DFT results

1. AuOF in R3̄, #148, chlorine atom occupying an oxygen lattice site (Cl_O): DFT-HSE06 (0/−1) thermodynamic transition level above the valence band edge 2.70 eV, (0/−1) thermodynamic transition level below the conduction band edge 0.52 eV
2. amorphous germanium-oxygen (33.3 at.% Ge and 66.7 at.% O), carbon interstitial (Cᵢ), mean over sites: DFT-r2SCAN (remark: the same calculation in HSE06 failed its lab check; a learned potential made the glass) (0/−1) thermodynamic transition level above the valence band edge 4.05 eV
3. ZrO₂ in Pca2₁, #29, ruthenium interstitial (Ruᵢ): r2SCAN with HSE06 band edges (remark: further charges may be stable) (+3/+2) thermodynamic transition level above the valence band edge 1.92 eV, (+3/+2) thermodynamic transition level below the conduction band edge 3.57 eV, (+2/0) thermodynamic transition level above the valence band edge 3.43 eV, (+2/0) thermodynamic transition level below the conduction band edge 2.06 eV
4. Hf₃Ni₄Bi₄ in I4̄2m, #121, bismuth vacancy (V_Bi), site 4e at 0 0 0.27: DFT-HSE06 (remark: further charges may be stable) (+1/0) thermodynamic transition level above the valence band edge 0.33 eV, (+1/0) thermodynamic transition level below the conduction band edge 0.23 eV
5. In₂AlSb₃ in I4̄m2, #119, antimony self-interstitial (Sbᵢ): DFT-HSE06 (remark: further charges may be stable) (+3/+1) thermodynamic transition level above the valence band edge 0.00 eV, (+3/+1) thermodynamic transition level below the conduction band edge 0.93 eV, (+1/0) thermodynamic transition level above the valence band edge 0.29 eV, (+1/0) thermodynamic transition level below the conduction band edge 0.65 eV, (0/−1) thermodynamic transition level above the valence band edge 0.77 eV, (0/−1) thermodynamic transition level below the conduction band edge 0.17 eV
6. Ca2Ge7O16 in P-4b2, Sb on Ge's site, site 8i at 0.07 0.19 0.49: DD-RSH-CAM (+1/−1) thermodynamic transition level above the valence band edge 5.37 eV, (+1/−1) thermodynamic transition level below the conduction band edge 1.98 eV
7. Y₃Au₃Sb₄ in I4̄3d, #220, oxygen atom occupying an antimony lattice site (O_Sb): DFT-HSE06 (+1/0) thermodynamic transition level above the valence band edge 0.44 eV, (+1/0) thermodynamic transition level below the conduction band edge 0.53 eV, (0/−1) thermodynamic transition level above the valence band edge 0.60 eV, (0/−1) thermodynamic transition level below the conduction band edge 0.37 eV, (−1/−2) thermodynamic transition level above the valence band edge 0.79 eV, (−1/−2) thermodynamic transition level below the conduction band edge 0.18 eV
8. NaBa₄Sb₃O₁₂ in Im3̄m, #229, tungsten atom occupying an antimony lattice site (W_Sb): r2SCAN with HSE06 band edges (remark: further charges may be stable) (+1/0) thermodynamic transition level above the valence band edge 3.08 eV, (+1/0) thermodynamic transition level below the conduction band edge 0.50 eV
9. La₃Cu₃Bi₄ in I4̄3d, #220, oxygen atom occupying a bismuth lattice site (O_Bi): DFT-HSE06 (+1/0) thermodynamic transition level above the valence band edge 0.08 eV, (+1/0) thermodynamic transition level below the conduction band edge 0.45 eV
10. rhombohedral LaAlO₃, aluminum vacancy paired with a magnesium atom occupying an aluminum lattice site (V_Al–Mg_Al): DFT-HSE06 (remark: a level of Mg_Al–v_Al may be missing) (−2/−4) thermodynamic transition level above the valence band edge 1.52 eV, (−2/−4) thermodynamic transition level below the conduction band edge 3.94 eV
11. antifluorite Na₂Se, vanadium atom occupying a sodium lattice site: DD-RSH-CAM (+2/+1) thermodynamic transition level above the valence band edge 1.14 eV, (+2/+1) thermodynamic transition level below the conduction band edge 3.15 eV, (+1/0) thermodynamic transition level above the valence band edge 4.26 eV, (+1/0) thermodynamic transition level below the conduction band edge 0.04 eV
12. Sr4Nb2O9 in P63/m, W on Nb's site: r2SCAN with HSE06 band edges (+1/0) thermodynamic transition level above the valence band edge 4.11 eV, (+1/0) thermodynamic transition level below the conduction band edge 1.31 eV, (0/−1) thermodynamic transition level above the valence band edge 4.46 eV, (0/−1) thermodynamic transition level below the conduction band edge 0.96 eV
13. rutile TiO2 in P42/mnm, Re on Ti's site: r2SCAN with HSE06 band edges (+3/+2) thermodynamic transition level above the valence band edge 1.93 eV, (+3/+2) thermodynamic transition level below the conduction band edge 1.45 eV, (+2/+1) thermodynamic transition level above the valence band edge 2.26 eV, (+2/+1) thermodynamic transition level below the conduction band edge 1.13 eV, (+1/0) thermodynamic transition level above the valence band edge 2.31 eV, (+1/0) thermodynamic transition level below the conduction band edge 1.07 eV
14. SrCuInS₃ in P2₁/m, #11, vanadium atom occupying a copper lattice site: DD-RSH-CAM (−1/−2) thermodynamic transition level above the valence band edge 2.30 eV, (−1/−2) thermodynamic transition level below the conduction band edge 0.03 eV
15. BaYCuTe₂Se in Cmcm, #63, hydrogen interstitial (Hᵢ): DFT-HSE06 (remark: further charges may be stable) (+1/−1) thermodynamic transition level above the valence band edge 0.70 eV, (+1/−1) thermodynamic transition level below the conduction band edge 0.57 eV
16. α-BaSn(PO₄)₂, oxygen vacancy (V_O), site 4i at 0.31 0 0.88: DFT-HSE06 (remark: further charges may be stable) (+2/0) thermodynamic transition level above the valence band edge 2.76 eV, (+2/0) thermodynamic transition level below the conduction band edge 3.18 eV
17. Cu₂HgSiTe₃S in Cm, #8, tellurium vacancy (V_Te), site 2a at 0.64 0 0.19: DFT-HSE06 (0/−1) thermodynamic transition level above the valence band edge 0.54 eV, (0/−1) thermodynamic transition level below the conduction band edge 0.24 eV
18. ordered Ge₀.₂₅Si₀.₇₅O₂ in P3₂21, #154, antimony atom occupying a germanium lattice site (Sb_Ge): r2SCAN with HSE06 band edges (+1/0) thermodynamic transition level above the valence band edge 3.67 eV, (+1/0) thermodynamic transition level below the conduction band edge 3.30 eV, (0/−1) thermodynamic transition level above the valence band edge 4.43 eV, (0/−1) thermodynamic transition level below the conduction band edge 2.54 eV
19. La₄Zr₃O₁₂ in P1, #1, nickel atom occupying a zirconium lattice site (Ni_Zr), site 1a at 0.84 0.7 0.46: r2SCAN with HSE06 band edges (+4/+3) thermodynamic transition level above the valence band edge 0.59 eV
20. kyanite (Al2SiO5) in P-1, N on O's site, site 2i at 0.26 0.5 0.72: r2SCAN with HSE06 band edges (+3/+2) thermodynamic transition level above the valence band edge 0.15 eV
21. ilmenite-type LiNbO3 in R-3, Nb vacancy: r2SCAN with HSE06 band edges (0/−2) thermodynamic transition level above the valence band edge 2.75 eV, (0/−2) thermodynamic transition level below the conduction band edge 2.75 eV
22. 4H-SiC, boron atom occupying a carbon lattice site paired with an aluminum atom occupying a silicon lattice site (B_C–Al_Si): DFT-r2SCAN (+4/0) thermodynamic transition level above the valence band edge -0.37 eV, (0/−1) thermodynamic transition level above the valence band edge 0.56 eV, (−1/−2) thermodynamic transition level above the valence band edge 1.56 eV
23. SrSiN₂ in P2₁/c, #14, iron atom occupying a strontium lattice site (Fe_Sr): DFT-HSE06 (+1/0) thermodynamic transition level above the valence band edge 0.01 eV, (+1/0) thermodynamic transition level below the conduction band edge 4.06 eV, (0/−1) thermodynamic transition level above the valence band edge 2.51 eV, (0/−1) thermodynamic transition level below the conduction band edge 1.57 eV
24. Tb3CuSiSe7 in P63, Cu on Tb's site: DFT-HSE06 (remark: further charges may be stable; 4f levels left out) (0/−1) thermodynamic transition level above the valence band edge 0.34 eV